Ni_Cu in Ag7Cu2 intermetallic (R-3, No. 148) (1 out of 8) was studied in r2SCAN+SOC, where its average DOS within approximately ±0.4 eV of the Fermi level equals 0.278 states/eV per atom.
Within TASK, Au2Ag2In intermetallic (R3m, No. 160) is found to have an average DOS within approximately ±0.4 eV of the Fermi level of 0.289 states/eV per atom.
Within LDA, the LiNbO3-type TiMgO3 (11-20) surface (R3c, No. 161) (thickness t = 7.6 Å) is found to have a calculated energy gap of 3.06 eV. In the lab, bulk TiMgO3 (R-3) shows a band gap of 3.7 eV (298 K).
Within r²SCAN, neutral Ga_Al (site 5 of 5) in Al5Ga2PAs6 (Cm, No. 8) (28-atom supercell, referenced to the pure elements) is found to have a formation energy E_f of 0.36 eV.
A (001)-oriented surface of Sr3ZnIn intermetallic (Cmcm, No. 63) (thickness t = 8.5 Å) was studied in rev-vdW-DF2 (remark: doubtful: it includes the strain energy of another functional's geometry), where its E_surf equals 0.59 J/m^2.
Within rev-vdW-DF2, RuAgAuO5 (ruthenium silver gold oxide) (Imm2, No. 44) is found to have a cell volume per atom of 14.7 Å³ per atom.
Within PBEsol, neutral v_As (site 5 of 6) in Al7As6Sb (R3m, No. 160) (calculated in a cell of 42 atoms) is found to have a total spin magnetic moment of the cell of 1.001 μB and a largest local magnetic moment (spin contribution) of 0.057 μB.
1T-PtS2 was studied in r2SCAN+D3(BJ), where its lattice constant a equals 3.552 Å, its length of lattice vector c equals 5.081 Å, its mass density equals 7.754 g/cm^3, its average nearest-neighbor distance equals 2.387 Å and its mean S–neighbor distance (3 nearest neighbors) equals 2.387 Å. In the lab, it shows a = 3.537 Å (CdI2 type) and a density of 7.85 g/cm³ (300 K).
The (001) surface of NiTi (Pnma) (10.1 Å film) was studied in HSE06, where its work function φ equals 3.62 eV.
HfGa3 intermetallic (Fmmm, No. 69) was studied in PBEsol, where its average DOS within approximately ±0.4 eV of the Fermi level equals 0.282 states/eV per atom.
Within PBEsol, neutral v_Si in CaRhNiSi2 (calcium rhodium nickel silicide) (I-4m2, No. 119) (calculated in a cell of 25 atoms) is found to have an average DOS within approximately ±0.4 eV of the Fermi level of 0.543 states/eV per atom.
Within HSE12, the (10-10) surface of Sc3PtGa2Al3 (P-62m) (5.8 Å film) is found to have an average DOS within approximately ±0.2 eV of the Fermi level of 0.859 states/eV per atom.
Within PBEsol, Yb2Ni4AsP3 (Amm2) (remark: doubtful: it relaxed to a cell whose proportions differ from the given one's by over 8%) is found to have a cell volume per atom of 13.9 Å³ per atom.
Within HSE06, neutral F_i in K3GeSe3 (C2/m, No. 12) (calculated in a cell of 28 atoms) is found to have a calculated maximum bandgap in the neighbourhood of the Fermi energy of 1.803 eV, a calculated highest occupied to lowest unoccupied eigenvalue gap of 0.855 eV, a total spin magnetic moment of the cell of 1 μB and a largest local magnetic moment (spin contribution) of 0.296 μB.
Within LDA, the (100) surface of VPd (P4/nmm) (18.3 Å film) (remark: doubtful: it includes the strain energy of another functional's geometry) is found to have an E_surf of 2.50 J/m^2.
Li_Be in SrBeF4 (strontium beryllium fluoride) (P2_1/c, No. 14) (1 out of 8) was studied in r2SCAN+D3(BJ)-ATM (remark: doubtful: it includes the strain energy of another functional's geometry), where its substitution energy equals 5.56 eV.
Within HSE06, MgLa12In3 intermetallic (P4/mmm, No. 123) is found to have a heat of formation of -0.28 eV/atom.
Within PET-MAD-S 1.6 (machine-learned potential), Hf12Ir3Pt intermetallic (Fm-3, No. 202) is found to have a heat of formation of -0.52 eV/atom.
Within r2SCAN+D3(BJ), ordered NbSe1.75S0.25 (P3m1, No. 156) is found to have a cell volume per atom of 21.6 Å³ per atom.
Cd_In in Au6In intermetallic (P4/mmm, No. 123) (1 out of 4) was studied in LDA (remark: doubtful: it includes the strain energy of another functional's geometry), where its substitution energy equals 0.09 eV.
the B4 MgS (11-20) surface (thickness t = 6.0 Å) was studied in HSEsol, where its calculated minimum direct band gap equals 4.226 eV.
A (100)-oriented surface of La3IrPt2 intermetallic (C2/m, No. 12) (thickness t = 6.9 Å) was studied in GAM, where its calculated energy gap equals 0.00 eV.
Within PBEsol, a (311)-oriented surface of Co3Si (cobalt silicide) (Pm-3m, No. 221) (thickness t = 10.4 Å) is found to have a net magnetic moment μ of 0.40 μ_B/atom.
Within SG4, Al_Ga in ordered In0.75Ga0.25Bi (P-43m, No. 215) (1 out of 4) is found to have an average DOS within approximately ±0.4 eV of the Fermi level of 0.430 states/eV per atom.